Calculated properties

[rev-vdW-DF2] Ta5S2 (I4/mmm): average volume per atom = 16.9 Å³ per atom
[DFT-r2SCAN] V2TiC2 (R-3m): average volume per atom = 10.6 Å³ per atom
[DFT-r2SCAN] Sn2Al2La3 (Immm): average volume per atom = 29.2 Å³ per atom
[DFT-r2SCAN] Zn3V3N (Fd-3m): average volume per atom = 11.9 Å³ per atom